DFT results

Within DFT-PBEsol, CaSnS2 (space group #123) is found to have a formation energy of -1.3 eV per atom. Within SevenNet-0+D3(BJ) (machine-learned potential), InGaSSe2 (space group #9) is found to have a formation energy of -0.6 eV per atom. Within MACE-MPA-0 (machine-learned potential), SnCSi (space group #164) is found to have a formation energy of 0.4 eV per atom. Within r2SCAN+D3(BJ), Au2ZnSiTe4 (space group I-4) (remark: doubtful: it includes the strain energy of another functional's geometry) is found to have a formation energy of -0.1 eV per atom. TiO3 (space group #166) was studied in hybrid DFT (HSE06) (remark: doubtful: it includes the strain energy of another functional's geometry), where its formation energy equals -1.6 eV per atom. IrAg7 (space group Fm-3m) was studied in r2SCAN+rVV10, where its formation energy equals 0.2 eV per atom. TiW2NbC2 (space group #6) was studied in DFT (r2SCAN), where its formation energy equals -0.5 eV per atom. ScKTe2 (space group #113) was studied in AM05, where its formation energy equals -1.0 eV per atom. Within DFT-PBEsol, SrCa2In3Bi6 (space group #12) is found to have a formation energy of -0.5 eV per atom. Nb3Mo3SnGe (space group R3) was studied in mBEEF (remark: doubtful: it includes the strain energy of another functional's geometry), where its formation energy equals -0.2 eV per atom. CsLiHgF6 (space group #149) was studied in PET-MAD-S 1.6 (machine-learned potential), where its formation energy equals -2.0 eV per atom. Within DFT-PBEsol, KHCl2 (space group R-3m) is found to have a formation energy of -1.3 eV per atom. Within hybrid DFT (HSE06), YPdZn (space group #63) (remark: doubtful: it includes the strain energy of another functional's geometry) is found to have a formation energy of -0.8 eV per atom. Within PET-OMat-S (machine-learned potential), Ca2PCl (space group #166) is found to have a formation energy of -1.7 eV per atom. BeHgGe2As4 (space group #121) was studied in r2SCAN+SOC (remark: doubtful: it includes the strain energy of another functional's geometry), where its formation energy equals -0.1 eV per atom. Within DFT (LDA), Rb2YScSe4 (space group #10) is found to have a formation energy of -1.7 eV per atom.